monoclinic HfO2 (P21/c), B on Hf's site, charge +3, B relaxed off the site, like an interstitial beside a vacancy | HSE06 | minimum principal value of the onsite force-constant tensor Φii of the boron atom: 12.0 eV/Å² | on-site force constant of B along the intermediate principal axis: 36.1 eV/Å² | on-site spring constant k_max of boron in the direction of greatest stiffness: 48.8 eV/Å²
wurtzite InN, substitutional B impurity at the In site, off-site B, q = +1, total spin moment 1 μB | HSE06 (remark: from a small supercell, whose images affect the defect strongly) | minimum principal value of the onsite force-constant tensor Φii of the boron atom: 16.5 eV/Å² | on-site force constant of B along the intermediate principal axis: 23.1 eV/Å² | on-site spring constant k_max of boron in the direction of greatest stiffness: 23.4 eV/Å²